First-principles data

| crystal | symmetry | method | hole mass (harmonic mean over directions) [m_e] |
|---|---|---|---|
| K2MgH3F | Immm | r²SCAN+D4 | 1.752 |